Simulation summary

monoclinic SnGe2SeTe2 [Cm], +0.75% uniaxial strain along [010]; r²SCAN; V/N: 28.4 A^3/atom
tetragonal Ba2CdF6 [I4/mmm]; PBEsol (remark: doubtful); m_h* (harmonic average over directions): 4.291 m₀
rhombohedral ordered Cd0.2Hg0.6Mg0.2Se [R3m], at 1.5 GPa; MACE-MPA-0 (machine-learned potential); V/N: 29.1 A^3/atom
ZrPt3Ge2Si2 [Pm]; r²SCAN; D(E) averaged from about 0.2 eV below to about 0.2 eV above E_F: 0.343 states/eV per atom; polycrystalline shear modulus in the Voigt-Reuss-Hill approximation: 46.31 GPa; modulus of elasticity (Hill average): 125.3 GPa; Poisson's ratio ν_H in the Hill approximation: 0.353; polycrystalline longitudinal elastic wave velocity v_l: 4.393 km/s; transverse wave speed c_T in a polycrystalline solid: 2.094 km/s
trigonal Ba2MgS3 [P-3m1]; GLLB-SC; electron effective mass m*: 0.48 m₀
Y2TiMoCSi2 [P1]; r²SCAN; D(E) averaged from about 0.4 eV below to about 0.4 eV above E_F: 0.490 states/eV per atom; spin polarization near the Fermi level: 0.71 %; maximum site-projected spin moment: 0.355 μB; total energy minus that of the Cm configuration in which 100% of pairs are unlike: -3.738 meV/atom
monoclinic dibarium trisilicate (Ba2Si3O8) [P21], +1.5% biaxial strain in the (001) plane; r²SCAN+D3(BJ)-ATM; electron effective mass m*: 0.47 m₀
orthorhombic La4PdAg3 [Pmm2], +1.5% biaxial strain in the (001) plane, other dimensions held; PBEsol; D(E) averaged from about 0.2 eV below to about 0.2 eV above E_F: 0.996 states/eV per atom; E_strain: 4.318 meV/atom; average in-plane stress (σ_xx + σ_yy)/2 (tensile > 0): 1.665 GPa